r²SCAN gives AlGa5Ba5 (P-6m2) a DOS within ~0.4 eV of EF of 0.550 states/eV per atom.

r²SCAN gives Zn2Hg2BeS5 (C2221) an E_form of -0.68 eV atom⁻¹.

r²SCAN gives Al2Ag2S3Te (C2) (+1.6% uniaxial strain along [001], other dimensions held) an average electron effective mass of 0.22 m_0.

PBEsol predicts that SnBa4Cl10 (I4/m) has an E_form of -2.31 eV atom⁻¹.